First-principles data

Q: What does HSE06 hybrid DFT give for PbAs2Te4 (space group Pnma)?
A: The calculated direct band gap is 0.55 eV.